1. Y3LuNi4Sb4 (No. 215): HSE06 (remark: doubtful: it includes the strain energy of another functional's geometry) energy of mixing from LuNiSb and YNiSb in the F-43m structure 1.675 meV/atom